First-principles data

[PET-MAD (a learned potential, unrelaxed)] a-Ti0.62(Si,Ge)0.38/Si0.5Ge0.5 junction (sample 1) with one Ge atom of the amorphous film (site 1, next to 3 Ti and 2 Si) replaced by P: segregation energy E_seg from the bulk = -1.12 eV
[r2SCAN (VASP, relaxed)] Ga for Si in plane 4 (site 1, with 2 Ge and 2 Si as neighbours) at a contact of amorphous Ti0.50(Si,Ge)0.50 on Si0.5Ge0.5, sample 1: segregation energy E_seg from the bulk = -0.146 eV, ΔΦBn = 0.809 eV, dopant-induced volume change ΔV = 1.81 Å3
[r2SCAN (VASP, relaxed, force limit: 0.01)] S for Ge in the film (site 8, with 4 Ti and 2 Ge as neighbours) at a contact of amorphous Ti0.50(Si,Ge)0.50 on Si0.5Ge0.5, wide sample 3: segregation energy E_seg from the bulk = -3.47 eV, ΔΦBn = 0.00742 eV, dopant-induced volume change ΔV = 1.92 Å3
[HSE06 + SOC] sample 19 of silicon contacted by amorphous Ti0.50Si0.50 with the Si atom at site 4 of plane 2 (adjacent to 1 Ti and 4 Si) replaced by Ga: segregation energy E_seg from the bulk = -1.07 eV, ΔΦBn = 0.349 eV
[r2SCAN (VASP, relaxed, spin orbit: False)] Sb substituting for Ge in the amorphous Ti0.50(Si,Ge)0.50 contact film on Si0.5Ge0.5 (site 4, 6 Ti neighbors, sample 21): segregation energy E_seg from the bulk = -1.37 eV, ΔΦBn = 0.0207 eV, dopant-induced volume change ΔV = 7.70 Å3
[r2SCAN (VASP, relaxed, spin orbit: False)] sample 23 of silicon contacted by amorphous Ti0.50Si0.50 with the Si atom at site 4 of plane 3 (adjacent to 1 Ti and 4 Si) replaced by In: segregation energy E_seg from the bulk = -0.816 eV, ΔΦBn = 0.283 eV, dopant-induced volume change ΔV = 7.95 Å3
[r2SCAN (VASP, relaxed)] C impurity occupying Si site 11 in the amorphous Ti0.50Si0.50 contact film on Si (sample 17, neighbouring atoms: 7 Ti and 2 Si): segregation energy E_seg from the bulk = -1.28 eV, ΔΦBn = -0.0325 eV, dopant-induced volume change ΔV = -10.2 Å3
[HSE06 + SOC] Se-on-Si defect in atomic layer 5 (site 8, next to 4 Si atoms) of the Si/amorphous Ti0.50Si0.50 junction, wide sample 1: segregation energy E_seg from the bulk = -0.2 eV, ΔΦBn = -0.362 eV
[HSE06 + SOC] B impurity with 2 titanium and 4 silicon neighbours in a cavity of the amorphous Ti0.50Si0.50 overlayer contacting the Si substrate (site 1 of wide sample 8): segregation energy E_seg from the bulk = -0.664 eV, ΔΦBn = 0.0123 eV
[HSE06 (our DFT code, unrelaxed)] substitutional Se on Si site 2 (1 Ge and 3 Si neighbors) in layer 3 of the a-Ti0.50(Si,Ge)0.50/Si0.5Ge0.5 interface (sample 13): segregation energy E_seg from the bulk = -0.948 eV, ΔΦBn = -0.508 eV
[HSE06 + SOC] S-on-Si defect in atomic layer 4 (site 8, next to 4 Si atoms) of the Si/amorphous Ti0.50Si0.50 junction, wide sample 7: segregation energy E_seg from the bulk = -0.855 eV, ΔΦBn = -0.528 eV